First-principles data

NaMgAs (P4/nmm) by hybrid DFT (HSE06) => computed least direct gap 1.81 eV, computed band gap with spin-orbit coupling 1.71 eV
Cs₂TlAlF₆ (Fm3̄m) by hybrid DFT (HSE06) => computed least direct gap 7.02 eV